Calculated properties

Within HISS, Fe on Ga's site with added H near the interface of amorphous Al2O3 on amorphous InGaZnO4 (2.3 Å into the amorphous InGaZnO4 from interface 1) (remark: one site in one model; shallow levels aren't counted) is found to have a stable charge with the Fermi level at the VBM of amorphous InGaZnO4 of 2 e and a stable charge with the Fermi level at the CBM of amorphous InGaZnO4 of 0.00 e. Within HSE06, a V_O–NH complex near the a-SiO₂/a-InGaZnO₄ interface (model 2) (1.3 Å into the a-InGaZnO₄ from interface 2) (remark: one site in one model; shallow levels aren't counted; the passivant doesn't stay bonded at the defect; includes a wider rearrangement of the stack; its depth differs with its charge) is found to have a stable charge with the Fermi level at the VBM of amorphous InGaZnO4 of 4 e and a stable charge with the Fermi level at the CBM of amorphous InGaZnO4 of 0.00 e.